{"compound": "Ni5In3Ge2", "space_group": "Cmcm", "method": "r2SCAN meta-GGA", "ΔEf [eV per atom]": -0.19}